First-principles data

At the r²SCAN level, Ru3Sn7 [Im-3m] shows a theoretical gap between the highest occupied and lowest unoccupied levels of 0.000 eV. At the HSE06+D3(BJ) level, a gallium substitutional on tin (site 1 of 2) in Sn2PtS3Se3 [P3m1] (doped with 25% gallium) shows a theoretical gap between the highest occupied and lowest unoccupied levels of 0.000 eV, a net μ_spin per cell of 1 Bohr magnetons and a largest atomic spin magnetic moment of 0.567 Bohr magnetons. According to HSE, Co substituting for Hg in zinc-blende HgSe [F-43m] (12.5% Co) has a theoretical gap between the highest occupied and lowest unoccupied levels of 0.138 eV, a net μ_spin per cell of 3 Bohr magnetons and a largest atomic spin magnetic moment of 2.635 Bohr magnetons. According to r²SCAN, a germanium substitutional on indium (next to 3 P and 1 Sb) in In4P2AsSb [P3m1] (1 of 16 replaced) (remark: doubtful: the moment doesn't fit the electron count, so bands are partly filled on this k-mesh) has a theoretical gap between the highest occupied and lowest unoccupied levels of 0.000 eV. At the LDA level, Ga7P2As3Sb2 [P1] shows a theoretical gap between the highest occupied and lowest unoccupied levels of 0.000 eV. According to HSE, P substituting for S in YAgSSe [R-3m] (1 in 8) has a theoretical gap between the highest occupied and lowest unoccupied levels of 0.791 eV, a net μ_spin per cell of 0.999 Bohr magnetons and a largest atomic spin magnetic moment of 0.257 Bohr magnetons. At the LC-ωPBE level, a neutral Cu interstitial in BaCuCoF6 [C2] (27-atom cell) shows a theoretical gap between the highest occupied and lowest unoccupied levels of 5.757 eV, a net μ_spin per cell of 11 Bohr magnetons and a largest atomic spin magnetic moment of 2.703 Bohr magnetons. At the HSE level, a neutral As vacancy (site 3 of 3) in In5Ga3As3Sb5 [Cm] (32-atom cell) shows a theoretical gap between the highest occupied and lowest unoccupied levels of 0.000 eV. According to GGA-PBEsol, a neutral potassium vacancy (site 1 of 2) in KFeSSe [P2] (cell size N_atoms = 48) has a theoretical gap between the highest occupied and lowest unoccupied levels of 0.000 eV. According to TM, a neutral phosphorus self-interstitial in ordered GaP0.625Sb0.375 [R3] (cell size N_atoms = 32) has a theoretical gap between the highest occupied and lowest unoccupied levels of 0.000 eV. At the r2SCAN+SOC level, Si7GeSn6 [Imm2] shows a theoretical gap between the highest occupied and lowest unoccupied levels of 0.000 eV. At the GGA-PBEsol level, neutral phosphorus on the sulfur site (next to 2 Cu and 2 Pt) in PtCuPS2 [Cmc2_1] (cell size N_atoms = 30) shows a theoretical gap between the highest occupied and lowest unoccupied levels of 0.000 eV. At the DSH level, a silicon substitutional on phosphorus (next to 1 Al and 3 In) in InAl3P2As2 [R3m] (1 of 8 replaced) shows a theoretical gap between the highest occupied and lowest unoccupied levels of 0.000 eV. At the PBEsol+D3(BJ) level, a neutral phosphorus vacancy (site 2 of 2) in Al3PAsSb [P3m1] (cell size N_atoms = 48) shows a theoretical gap between the highest occupied and lowest unoccupied levels of 0.000 eV. According to r2SCANh, a neutral oxygen self-interstitial in BaTl2Cr2O8 [R-3m] (cell size N_atoms = 26) has a theoretical gap between the highest occupied and lowest unoccupied levels of 1.909 eV, a net μ_spin per cell of 2 Bohr magnetons and a largest atomic spin magnetic moment of 1.389 Bohr magnetons. At the GGA-PBEsol level, a neutral tellurium self-interstitial in Sn3Ge5SeTe7 [P1] (cell size N_atoms = 32) shows a theoretical gap between the highest occupied and lowest unoccupied levels of 0.000 eV. At the rev-vdW-DF2 level, a gold substitutional on tin in kesterite-type copper zinc tin sulfide (1 of 4 replaced) shows a theoretical gap between the highest occupied and lowest unoccupied levels of 0.000 eV. At the DD-PBE0 level, a neutral O vacancy in Rb5AgO2Te [P4/mmm] (36-atom cell) shows a theoretical gap between the highest occupied and lowest unoccupied levels of 2.093 eV. At the DD-RSH-CAM level, Cr substituting for Nb in ferroelectric LiNbO3 [R3c] (1 in 8) shows a theoretical gap between the highest occupied and lowest unoccupied levels of 3.569 eV, a net μ_spin per cell of 1 Bohr magnetons and a largest atomic spin magnetic moment of 1.322 Bohr magnetons. At the HISS level, a neutral O vacancy (next to 1 Co) in Sr4HfCoO8 [Cmmm] (28-atom cell) shows a theoretical gap between the highest occupied and lowest unoccupied levels of 2.777 eV, a net μ_spin per cell of 4 Bohr magnetons and a largest atomic spin magnetic moment of 1.755 Bohr magnetons. At the HSE level, a beryllium substitutional on silver in chalcopyrite silver aluminium telluride (1 of 10 replaced) shows a theoretical gap between the highest occupied and lowest unoccupied levels of 0.000 eV. At the HSE level, an antimony substitutional on arsenic (site 2 of 3) in InAl5N3As3 [Cm] (doped with 16.7% antimony) shows a theoretical gap between the highest occupied and lowest unoccupied levels of 0.000 eV. According to HSE, a sulfur substitutional on oxygen (4-fold site) in GdFeO3-type YTiO3 (1 of 24 replaced) has a theoretical gap between the highest occupied and lowest unoccupied levels of 2.078 eV, a net μ_spin per cell of 8 Bohr magnetons and a largest atomic spin magnetic moment of 0.736 Bohr magnetons. At the PBEsol+D3 level, a bismuth substitutional on tellurium (site 7 of 8) in MgCd6HgTe8 [Pm] (1 of 16 replaced) (remark: doubtful: the moment doesn't fit the electron count, so bands are partly filled on this k-mesh) shows a theoretical gap between the highest occupied and lowest unoccupied levels of 0.000 eV. At the DD-RSH-CAM level, a hafnium substitutional on tantalum in K3Ta2BiO9 [P-3m1] (1 of 4 replaced) shows a theoretical gap between the highest occupied and lowest unoccupied levels of 0.000 eV and a largest atomic spin magnetic moment of 0.178 Bohr magnetons. At the vdW-DF2 level, a mercury substitutional on cadmium in stannite copper cadmium germanium selenide (1 of 5 replaced) shows a theoretical gap between the highest occupied and lowest unoccupied levels of 0.000 eV. At the GGA-PBEsol level, silver orthoarsenate [P-1] shows a theoretical gap between the highest occupied and lowest unoccupied levels of 0.025 eV. According to AM05, neutral phosphorus on the indium site in InGa3P3As [Amm2] (cell size N_atoms = 32) has a theoretical gap between the highest occupied and lowest unoccupied levels of 0.000 eV. At the HSE level, Lu substituting for Sr in SrMg5Bi4 [P-3m1] (1 in 4) shows a theoretical gap between the highest occupied and lowest unoccupied levels of 0.000 eV. According to r²SCAN, ordered SnS0.2Te0.8 [C2/m] has a theoretical gap between the highest occupied and lowest unoccupied levels of 0.000 eV. At the HSE level, a neutral hydrogen interstitial in ordered GeS0.375Te0.625 [Pm] (cell size N_atoms = 32) shows a theoretical gap between the highest occupied and lowest unoccupied levels of 0.000 eV. At the optB88-vdW level, an arsenic substitutional on oxygen (next to 2 Cd and 2 Zn) in ordered Cd0.2Zn0.8O [Imm2] (1 of 15 replaced) shows a theoretical gap between the highest occupied and lowest unoccupied levels of 0.000 eV.